Formula & Space group & Method & Result \\
\hline
SrCo₂Al₉ & Cmc2₁, #36 & DFT (r2SCAN) & phonon-limited resistivity at 300 K along the best direction in r2SCAN 91.99 μΩ cm \\
TbNiAl₂ & Cmcm, #63 & DFT (r2SCAN) & phonon-limited resistivity at 300 K along the best direction in r2SCAN 14.39 μΩ cm; ratio of the highest to the lowest resistivity by direction in r2SCAN 2.19; phonon-limited resistivity at 77 K by Ziman's formula in r2SCAN 3.23 μΩ cm; rise of the phonon-limited resistivity with temperature at 300 K in r2SCAN 0.372 % per K; Drude lifetime of the electrons at 300 K in r2SCAN 14.5 fs; plasma energy in r2SCAN 3.91 eV \\
PdAs₃ & Im3̄, #204 & DFT (r2SCAN) & phonon-limited resistivity at 300 K along the best direction in r2SCAN 63.28 μΩ cm; ratio of the highest to the lowest resistivity by direction in r2SCAN 1.00; phonon-limited resistivity at 77 K by Ziman's formula in r2SCAN 9.98 μΩ cm; rise of the phonon-limited resistivity with temperature at 300 K in r2SCAN 0.362 % per K; Drude lifetime of the electrons at 300 K in r2SCAN 7.1 fs; plasma energy in r2SCAN 3.29 eV \\
ErNiZnSi₂ & I4̄m2, #119 & DFT (r2SCAN) & phonon-limited resistivity at 300 K along the best direction in r2SCAN 10.83 μΩ cm; ratio of the highest to the lowest resistivity by direction in r2SCAN 1.24; phonon-limited resistivity at 77 K by Ziman's formula in r2SCAN 1.65 μΩ cm; rise of the phonon-limited resistivity with temperature at 300 K in r2SCAN 0.381 % per K; Drude lifetime of the electrons at 300 K in r2SCAN 22.3 fs; plasma energy in r2SCAN 4.35 eV \\
Pd₂AuCd & P4/mmm, #123 & DFT (r2SCAN) & phonon-limited resistivity at 300 K along the best direction in r2SCAN 2.08 μΩ cm; ratio of the highest to the lowest resistivity by direction in r2SCAN 1.49; phonon-limited resistivity at 77 K by Ziman's formula in r2SCAN 0.51 μΩ cm; rise of the phonon-limited resistivity with temperature at 300 K in r2SCAN 0.349 % per K; Drude lifetime of the electrons at 300 K 46.3 fs; plasma energy in r2SCAN 6.29 eV \\
Li₂Pt₂As & C2/c, #15 & DFT (r2SCAN) & phonon-limited resistivity at 300 K along the best direction in r2SCAN 12.94 μΩ cm \\
K₈LiTe & P3m1, #156 & DFT (r2SCAN) & phonon-limited resistivity at 300 K along the best direction in r2SCAN 5.02 μΩ cm; ratio of the highest to the lowest resistivity by direction in r2SCAN 20.77; phonon-limited resistivity at 77 K by Ziman's formula in r2SCAN 1.68 μΩ cm; rise of the phonon-limited resistivity with temperature at 300 K in r2SCAN 0.340 % per K; Drude lifetime of the electrons at 300 K in r2SCAN 63.9 fs; plasma energy in r2SCAN 3.23 eV \\
Pt₃Ga₂ & R3̄, #148 & DFT (r2SCAN) & phonon-limited resistivity at 300 K along the best direction in r2SCAN 19.91 μΩ cm; ratio of the highest to the lowest resistivity by direction in r2SCAN 1.18; phonon-limited resistivity at 77 K by Ziman's formula in r2SCAN 4.53 μΩ cm; rise of the phonon-limited resistivity with temperature at 300 K in r2SCAN 0.346 % per K; Drude lifetime of the electrons at 300 K in r2SCAN 13.1 fs; plasma energy in r2SCAN 4.10 eV \\
CuBe₄ & I4/m, #87 & DFT (r2SCAN) & phonon-limited resistivity at 300 K along the best direction in r2SCAN 6.88 μΩ cm; ratio of the highest to the lowest resistivity by direction in r2SCAN 1.12; phonon-limited resistivity at 77 K by Ziman's formula in r2SCAN 0.51 μΩ cm; rise of the phonon-limited resistivity with temperature at 300 K in r2SCAN 0.479 % per K; Drude lifetime of the electrons at 300 K in r2SCAN 11.9 fs; plasma energy in r2SCAN 7.45 eV \\
SmNiC₂ & Amm2, #38 & DFT (r2SCAN) & phonon-limited resistivity at 300 K along the best direction in r2SCAN 37.77 μΩ cm; ratio of the highest to the lowest resistivity by direction in r2SCAN 3.15; phonon-limited resistivity at 77 K by Ziman's formula in r2SCAN 7.50 μΩ cm; rise of the phonon-limited resistivity with temperature at 300 K 0.420 % per K; Drude lifetime of the electrons at 300 K in r2SCAN 7.5 fs; plasma energy in r2SCAN 3.17 eV \\
TiNbB4 & P6/mmm & DFT (r2SCAN) & phonon-limited resistivity at 300 K along the best direction in r2SCAN 5.79 μΩ cm; ratio of the highest to the lowest resistivity by direction in r2SCAN 1.06; phonon-limited resistivity at 77 K by Ziman's formula 0.28 μΩ cm; rise of the phonon-limited resistivity with temperature at 300 K in r2SCAN 0.504 % per K; Drude lifetime of the electrons at 300 K in r2SCAN 18.0 fs; plasma energy in r2SCAN 6.79 eV \\
Ta₃NbV₆Ge₂ & P3m1, #156 & DFT (r2SCAN) & phonon-limited resistivity at 300 K along the best direction in r2SCAN 81.69 μΩ cm; ratio of the highest to the lowest resistivity by direction in r2SCAN 1.60; phonon-limited resistivity at 77 K by Ziman's formula in r2SCAN 15.73 μΩ cm; rise of the phonon-limited resistivity with temperature at 300 K in r2SCAN 0.369 % per K; Drude lifetime of the electrons at 300 K in r2SCAN 4.5 fs; plasma energy in r2SCAN 3.17 eV \\
Na₂Au & Fm3̄m, #225 & DFT (r2SCAN) & phonon-limited resistivity at 300 K along the best direction in r2SCAN 44.21 μΩ cm; ratio of the highest to the lowest resistivity by direction in r2SCAN 1.00; phonon-limited resistivity at 77 K by Ziman's formula in r2SCAN 10.23 μΩ cm; rise of the phonon-limited resistivity with temperature at 300 K in r2SCAN 0.339 % per K; Drude lifetime of the electrons at 300 K in r2SCAN 5.8 fs; plasma energy in r2SCAN 4.37 eV \\
Ti₄GeB₄N & R3m, #160 & DFT (r2SCAN) & phonon-limited resistivity at 300 K along the best direction in r2SCAN 20.13 μΩ cm; ratio of the highest to the lowest resistivity by direction in r2SCAN 1.52; phonon-limited resistivity at 77 K by Ziman's formula in r2SCAN 1.87 μΩ cm; rise of the phonon-limited resistivity with temperature at 300 K 0.454 % per K; Drude lifetime of the electrons at 300 K in r2SCAN 13.8 fs; plasma energy in r2SCAN 3.94 eV \\
Nb₅C₄N & C2/m, #12 & DFT (r2SCAN) & phonon-limited resistivity at 300 K along the best direction in r2SCAN 36.68 μΩ cm; ratio of the highest to the lowest resistivity by direction in r2SCAN 1.43; phonon-limited resistivity at 77 K by Ziman's formula in r2SCAN 5.75 μΩ cm; rise of the phonon-limited resistivity with temperature at 300 K in r2SCAN 0.393 % per K; Drude lifetime of the electrons at 300 K in r2SCAN 3.3 fs; plasma energy in r2SCAN 5.97 eV \\
HfZnGa₂ & I4/mmm, #139 & DFT (r2SCAN) & phonon-limited resistivity at 300 K along the best direction in r2SCAN 19.38 μΩ cm; ratio of the highest to the lowest resistivity by direction in r2SCAN 1.37; phonon-limited resistivity at 77 K by Ziman's formula in r2SCAN 3.82 μΩ cm; rise of the phonon-limited resistivity with temperature at 300 K in r2SCAN 0.353 % per K; Drude lifetime of the electrons at 300 K in r2SCAN 12.4 fs; plasma energy in r2SCAN 4.30 eV \\
Sc₂O & I4₁/amd, #141 & DFT (r2SCAN) & phonon-limited resistivity at 300 K along the best direction in r2SCAN 39.81 μΩ cm; ratio of the highest to the lowest resistivity by direction in r2SCAN 1.59; phonon-limited resistivity at 77 K by Ziman's formula 4.83 μΩ cm; rise of the phonon-limited resistivity with temperature at 300 K in r2SCAN 0.412 % per K; Drude lifetime of the electrons at 300 K in r2SCAN 13.8 fs; plasma energy in r2SCAN 2.59 eV \\
CaCu₂Si₂ & I4/mmm, #139 & DFT (r2SCAN) & phonon-limited resistivity at 300 K along the best direction in r2SCAN 6.87 μΩ cm; ratio of the highest to the lowest resistivity by direction in r2SCAN 1.41; phonon-limited resistivity at 77 K by Ziman's formula in r2SCAN 1.03 μΩ cm; rise of the phonon-limited resistivity with temperature at 300 K in r2SCAN 0.393 % per K; Drude lifetime of the electrons at 300 K in r2SCAN 16.2 fs; plasma energy in r2SCAN 5.95 eV \\
ScNbB4 & P6/mmm & DFT (r2SCAN) & phonon-limited resistivity at 300 K along the best direction in r2SCAN 7.08 μΩ cm; ratio of the highest to the lowest resistivity by direction in r2SCAN 1.74; phonon-limited resistivity at 77 K by Ziman's formula 0.37 μΩ cm; rise of the phonon-limited resistivity with temperature at 300 K in r2SCAN 0.526 % per K; Drude lifetime of the electrons at 300 K in r2SCAN 30.2 fs; plasma energy in r2SCAN 4.43 eV \\
SmMg₃Bi & P4/nmm, #129 & DFT (r2SCAN) & phonon-limited resistivity at 300 K along the best direction in r2SCAN 21.89 μΩ cm; ratio of the highest to the lowest resistivity by direction in r2SCAN 3.54; phonon-limited resistivity at 77 K by Ziman's formula in r2SCAN 5.30 μΩ cm; rise of the phonon-limited resistivity with temperature at 300 K in r2SCAN 0.354 % per K; Drude lifetime of the electrons at 300 K in r2SCAN 9.6 fs; plasma energy in r2SCAN 4.21 eV \\
Pt₂WO₄ & C2/c, #15 & DFT (r2SCAN) & phonon-limited resistivity at 300 K along the best direction in r2SCAN 5.68 μΩ cm; ratio of the highest to the lowest resistivity by direction in r2SCAN 163.24; phonon-limited resistivity at 77 K by Ziman's formula in r2SCAN 1.63 μΩ cm; rise of the phonon-limited resistivity with temperature at 300 K in r2SCAN 0.358 % per K; Drude lifetime of the electrons at 300 K in r2SCAN 31.9 fs; plasma energy in r2SCAN 4.24 eV \\
ScHf3C4 & Pm-3m & DFT (r2SCAN) & phonon-limited resistivity at 300 K along the best direction in r2SCAN 8.04 μΩ cm; ratio of the highest to the lowest resistivity by direction in r2SCAN 1.00; phonon-limited resistivity at 77 K by Ziman's formula in r2SCAN 0.53 μΩ cm; rise of the phonon-limited resistivity with temperature at 300 K 0.509 % per K; Drude lifetime of the electrons at 300 K in r2SCAN 22.9 fs; plasma energy in r2SCAN 5.16 eV \\
Hf₃RuOs₂ & P4/mmm, #123 & DFT (r2SCAN) & phonon-limited resistivity at 300 K along the best direction in r2SCAN 4.89 μΩ cm; ratio of the highest to the lowest resistivity by direction in r2SCAN 1.00; phonon-limited resistivity at 77 K by Ziman's formula in r2SCAN 0.69 μΩ cm; rise of the phonon-limited resistivity with temperature at 300 K in r2SCAN 0.366 % per K; Drude lifetime of the electrons at 300 K 62.1 fs; plasma energy in r2SCAN 4.01 eV \\
Ta₉W & P4/m, #83 & DFT (r2SCAN) & phonon-limited resistivity at 300 K along the best direction in r2SCAN 15.11 μΩ cm; ratio of the highest to the lowest resistivity by direction in r2SCAN 1.42; phonon-limited resistivity at 77 K by Ziman's formula in r2SCAN 3.45 μΩ cm; rise of the phonon-limited resistivity with temperature at 300 K in r2SCAN 0.351 % per K; Drude lifetime of the electrons at 300 K in r2SCAN 5.3 fs; plasma energy in r2SCAN 7.00 eV \\
KIr₂As₂ & I4/mmm, #139 & DFT (r2SCAN) & phonon-limited resistivity at 300 K along the best direction in r2SCAN 21.83 μΩ cm; ratio of the highest to the lowest resistivity by direction in r2SCAN 5.82; phonon-limited resistivity at 77 K by Ziman's formula in r2SCAN 5.45 μΩ cm; rise of the phonon-limited resistivity with temperature at 300 K in r2SCAN 0.354 % per K; Drude lifetime of the electrons at 300 K 13.8 fs; plasma energy in r2SCAN 3.43 eV \\
Hf₅ReOs₄ & R3̄m, #166 & DFT (r2SCAN) & phonon-limited resistivity at 300 K along the best direction in r2SCAN 3.33 μΩ cm; ratio of the highest to the lowest resistivity by direction in r2SCAN 1.17; phonon-limited resistivity at 77 K by Ziman's formula in r2SCAN 0.57 μΩ cm; rise of the phonon-limited resistivity with temperature at 300 K in r2SCAN 0.358 % per K; Drude lifetime of the electrons at 300 K in r2SCAN 58.7 fs; plasma energy in r2SCAN 4.88 eV \\
Lu₆RhN₄ & I4/mmm, #139 & DFT (r2SCAN) & phonon-limited resistivity at 300 K along the best direction in r2SCAN 12.00 μΩ cm; ratio of the highest to the lowest resistivity by direction in r2SCAN 24.61; phonon-limited resistivity at 77 K by Ziman's formula in r2SCAN 2.24 μΩ cm; rise of the phonon-limited resistivity with temperature at 300 K in r2SCAN 0.413 % per K; Drude lifetime of the electrons at 300 K 23.0 fs; plasma energy in r2SCAN 3.47 eV \\
CaNbO₃ & Pnma, #62 & DFT (r2SCAN) & phonon-limited resistivity at 300 K along the best direction in r2SCAN 20.77 μΩ cm \\
Mg₂Rh₂B & Immm, #71 & DFT (r2SCAN) & phonon-limited resistivity at 300 K along the best direction in r2SCAN 4.71 μΩ cm; ratio of the highest to the lowest resistivity by direction in r2SCAN 2.86; phonon-limited resistivity at 77 K by Ziman's formula in r2SCAN 0.91 μΩ cm; rise of the phonon-limited resistivity with temperature at 300 K 0.384 % per K; Drude lifetime of the electrons at 300 K in r2SCAN 31.1 fs; plasma energy in r2SCAN 4.86 eV \\
tetragonal Nb₄N₃ & - & DFT (r2SCAN) & phonon-limited resistivity at 300 K along the best direction in r2SCAN 33.17 μΩ cm; ratio of the highest to the lowest resistivity by direction in r2SCAN 1.29; phonon-limited resistivity at 77 K by Ziman's formula in r2SCAN 5.20 μΩ cm; rise of the phonon-limited resistivity with temperature at 300 K in r2SCAN 0.383 % per K; Drude lifetime of the electrons at 300 K in r2SCAN 4.5 fs; plasma energy in r2SCAN 5.51 eV \\
CaLuAlSi₂ & Pnma, #62 & DFT (r2SCAN) & phonon-limited resistivity at 300 K along the best direction in r2SCAN 23.18 μΩ cm; ratio of the highest to the lowest resistivity by direction in r2SCAN 1.30; phonon-limited resistivity at 77 K by Ziman's formula in r2SCAN 2.75 μΩ cm; rise of the phonon-limited resistivity with temperature at 300 K in r2SCAN 0.393 % per K; Drude lifetime of the electrons at 300 K in r2SCAN 20.7 fs; plasma energy in r2SCAN 3.05 eV \\